{"compound": "P213 cobalt monosilicide (110)/P42/nmc zirconia(100)", "method": "r2SCAN+rVV10", "shortest nearest-neighbor distance across the interface [Å]": 1.68, "interface dipole [eV]": 2.49}
{"compound": "Fm-3m Co2FeAl(100)/Fd-3m magnesium aluminate (100), coincidence cell 2", "method": "r2SCAN+rVV10", "shortest nearest-neighbor distance across the interface [Å]": 1.75}
{"compound": "Pnma dicobalt silicide (101)/F-43m aluminum antimonide (111)A, coincidence cell 3", "method": "r2SCAN+rVV10", "shortest nearest-neighbor distance across the interface [Å]": 2.31, "interface dipole [eV]": 0.883}
{"compound": "P-3m1 discandium carbide (01-11)/P63mc gallium nitride (10-10)", "method": "r2SCAN+rVV10", "shortest nearest-neighbor distance across the interface [Å]": 2.08, "interface dipole [eV]": -0.885}
{"compound": "I4/mmm indium(001)/P4/nmm lanthanum oxybromide (001)", "method": "r2SCAN+rVV10", "shortest nearest-neighbor distance across the interface [Å]": 3.52, "interface dipole [eV]": 0.233}
{"compound": "Pm-3m HoRh(110)/Fm-3m calcium sulfide (100)", "method": "r2SCAN+rVV10", "shortest nearest-neighbor distance across the interface [Å]": 2.70, "interface dipole [eV]": 1.62}
{"compound": "Fm-3m aluminum(110)/R-3m sodium bifluoride (01-12)", "method": "r2SCAN+rVV10", "shortest nearest-neighbor distance across the interface [Å]": 1.93, "interface dipole [eV]": 1.56}
{"compound": "Fm-3m titanium nitride (100)/Pmc21 AlGaN2(010) [wurtzite (10-10)]", "method": "r2SCAN+rVV10", "shortest nearest-neighbor distance across the interface [Å]": 2.14, "interface dipole [eV]": -1.33}